DFT results

| Compound | Space group | System | Functional | Remark | Result | expt. |
|---|---|---|---|---|---|---|
| tetragonal HfPdCu | P4/mmm | - | DFT (PBEsol) | - | average volume per atom 15.6 Å^3/atom | - |
| GaAl2PSb2 | Cm | - | PET-OMAD-S+D3(BJ) (machine-learned potential) | - | average volume per atom 24.8 Å^3/atom | - |
| Ba2GeNAs | P21/m | (010) surface, 10.4 Å film | r2SCAN meta-GGA | - | E_vac − E_VBM 2.90 eV | - |
| TiTaO4 | - | (010) film, about 11 Å thick (on the ordered crystal's own axes) | r2SCAN meta-GGA | - | net spin moment 0.17 Bohr magnetons per atom | - |
| cubic W3Ni2N | P4_132 | neutral Ni vacancy, relative to the pure elements, supercell of 24 atoms | MACE-MPA-0 (machine-learned potential) | - | formation energy 2.69 eV | - |
| CdSnSb2 | - | (110)-oriented film, ~14 Å thick, outermost Sb replaced by Bi | HSE06 hybrid DFT | - | conduction band minimum below the vacuum level 4.08 eV | - |
| monoclinic NbCl4 | C2/m | - | rev-vdW-DF2 | - | formation enthalpy -1.48 eV atom⁻¹ | formation enthalpy = -694.5 kJ/mol (298 K) |
| monoclinic AgIn2Te3I(010) | Cm | 11.1 Å thick film | sX-LDA | - | E_vac − E_VBM 5.45 eV | - |
| tetragonal NdNi2Sb2(100) | P4/nmm | 4.4 Å thick film | PBEsol+SOC | - | electron work function 4.19 eV | - |
| stannite-type Cu2ZnGeSe4 | - | substitutional Al impurity at the Cu site, 1 out of 10 | HSE06 hybrid DFT | doubtful | calculated largest energy gap near the Fermi level 0.471 eV | undoped Cu2ZnGeSe4 (tetragonal): band gap = 1.63 eV |
| tetragonal Co3GaAl2 | P4/mmm | - | MACE-MPA-0 (machine-learned potential) | - | average volume per atom 11.7 Å^3/atom | - |
| γ-InSe | R3m | substitutional Pd impurity at the In site (site 2 of 2), 1 out of 14 | r2SCAN+D3(BJ) | - | a-axis length 4.039 Å; c-axis lattice parameter 24.82 Å; mean dopant–neighbour distance over the 4 closest atoms 2.507 Å; change in cell volume per atom -1.147 % | - |